At the HSE06 level, VRuPdSi3 (vanadium ruthenium palladium silicide) (Pmm2, no. 25) shows a theoretical band gap of 0.00 eV.
According to r2SCAN, yttrium phosphide (Cmcm, no. 63) has a theoretical band gap of 0.00 eV. When YP (Fm-3m) is measured, the band gap is 1.0 eV.
At the LDA+SOC level, the Ba-Mg compound Ba5Mg6 (P-6m2, no. 187) shows a theoretical band gap of 0.00 eV.
At the evGW0@PBEsol level, Na2BiSbO4 (C2, no. 5) shows a theoretical band gap of 2.27 eV.
At the r2SCAN level, ordered Mg0.375Hg0.625S (R3m, no. 160) shows a theoretical band gap of 0.66 eV.
At the PBEsol level, LiTaRhTl (F-43m) shows a theoretical band gap of 1.16 eV.
According to HISS, BaNbAs2 (R-3m) (on the lattice of BaNbP2) has a theoretical band gap of 0.00 eV.
According to HSE06, CoNi2Ag3Pt6 (Pm) has a theoretical band gap of 0.00 eV.
According to HSE06, TiSiGe (Amm2) (+0.75% biaxial strain in the (010) plane) has a theoretical band gap of 0.00 eV.
At the PBEsol+DMFT level, Co3Ni (Pmmn) shows a theoretical band gap of 0.00 eV.
According to HSEsol, HgAsP (C2, no. 5) (-3.6% uniaxial strain along [010]) has a theoretical band gap of 0.00 eV.
According to r2SCAN, the Hf-Zr-Hg compound HfZr4Hg (P4/mmm, no. 123) has a theoretical band gap of 0.00 eV.
At the mTASK level, the Li-Zr-Pd-In compound LiZrPdIn (P4/nmm, no. 129) (on the lattice of LiZrNiIn) shows a theoretical band gap of 0.00 eV.
At the RS-DDH level, PbGeSi4N8 (I-4, no. 82) shows a theoretical band gap of 3.49 eV.
At the rMS-RPBEl level, Hf3Zr3PtSb2 (hafnium zirconium platinum antimonide) (P-62m, no. 189) (-0.5% biaxial strain in the (11-20) plane) shows a theoretical band gap of 0.00 eV.
At the LDA (VWN) level, Nb3Cr2Mo4 (P-3m1) (on the lattice of Nb3W2Mo4) shows a theoretical band gap of 0.00 eV.